We ran DFT (PBE) on orthorhombic SrCaPd (Pnma) (wavelength: 633, thickness: 10) and found that its chroma in the L*a*b* color space is 17, its solar absorptance of a flat surface is 41 %, its T_vis (daylight, 10 nm thick film) is 48 %, its spectral width of the hyperbolic region is 0.00 eV and its polarization contrast in reflectance at 633 nm is 4 points.

We ran r2SCAN+rVV10 on trigonal Ca5Hf2Ta2N8 (P-3m1) and found that its magnetic moment is 0.00 μB per atom.

We ran r2SCAN meta-GGA on hexagonal Na2LiSb (P63/mmc) and found that its theoretical Kane energy parameter of the lowest vertical band-to-band transition is 3.87 eV and its theoretical absorption onset relative to the band gap is 0.11 eV.

When monoclinic K2Ta3Br9 (C2/m) is calculated with HSE06 hybrid DFT, the theoretical VBM–CBM gap is 1.75 eV.

We ran HSE06 hybrid DFT on HgV2TeO8 (P-4) and found that its theoretical VBM–CBM gap is 3.80 eV.

We ran r2SCAN meta-GGA on monoclinic IrPd6Pt9P2 (C2/m) and found that its formation enthalpy is -0.18 eV per atom.

When orthorhombic P4O7S (Pmc21) (gap: G0W0) is calculated with the Bethe-Salpeter equation (on r2SCAN's bands), the Eb^BSE (lowest singlet exciton) is 1.213 eV, the first bright exciton energy above S1 is 71 meV, the E(first non-dark singlet) − E(S1) is 71 meV, the first bright exciton's total oscillator strength is 1.28 per nm³, the oscillator strength of the first bright exciton along its strongest polarization direction is 3.9 per nm³ and the singlet–triplet energy gap ΔEST is 737.4 meV.

We ran HSE06 hybrid DFT on monoclinic Na2SbAsSe4 (C2) and found that its theoretical VBM–CBM gap is 0.95 eV.

We ran r2SCAN meta-GGA on monoclinic TiNbSbO6 (Cc) and found that its V/N is 12.4 Å³ per atom.

When rhombohedral ordered Na0.75Li0.25F (R-3m) is calculated with r2SCAN meta-GGA, the D_calc is 2.85 g/cc, the E_compound − E_competing phases is 30 meV/atom and the cohesive energy (E_coh) is 4.02 eV per atom.

We ran at 0 K, r2SCAN+rVV10 on plumboselite (Pb3O2(SeO3)) (Cmc21) and found that its largest component of the clamped Pockels tensor is 3.03 pm/V, its max. n³r^S is 32.8 pm/V and its maximum clamped electro-optic figure of merit n³r/ε (ε along the field) is 1.53 pm/V.

We ran r2SCAN+rVV10 on orthorhombic GeS (Pnma) and found that its formation enthalpy is -0.28 eV per atom. In experiments on GeS (Pnma), the formation enthalpy is -69 kJ/mol (orthorhombic).

We ran HSE06 hybrid DFT on KNO3 (R3m) and found that its theoretical VBM–CBM gap is 5.12 eV.

When monoclinic SrV2O6 (C2/m) (window: 120 400) is calculated with DFT (PBEsol), the position of the strongest Raman peak between 120 and 400 cm⁻¹ is 144 cm⁻¹, the absolute Raman efficiency of the dominant line in the 120–400 cm⁻¹ window is 955.9 10⁻⁹ per cm and steradian, the Raman efficiency summed over all non-longitudinal modes between 120 and 400 cm⁻¹ is 1866.0 10⁻⁹ per cm and steradian, the integrated intensity of the strongest Raman peak between 120 and 400 cm⁻¹ relative to the total above 50 cm⁻¹ (LO modes excluded) is 32 % and the highest Γ-point phonon frequency without LO–TO splitting is 993 cm⁻¹.

We ran r2SCAN+D4 on orthorhombic ordered ScOI0.5Cl0.5 (Pmm2) and found that its magnetic moment is 0.00 μB per atom.

When trigonal Pd3CuAl6 (P-3m1) is calculated with r2SCAN meta-GGA, the V/N is 15.7 Å³ per atom.